crystal, system, functional, remark, stable charge state q at EF = EV (4H-SiC) [e], stable defect charge in the n-type limit (EF = E_CBM) of 4H-SiC [e]
N_Si near the interface of 4H-SiC(112̄0) capped with nitrided SiO₂, "2.3 Å from interface 1, 4H-SiC side", HISS, one site in one model; shallow levels aren't counted; includes a wider rearrangement of the stack, 1, 0.00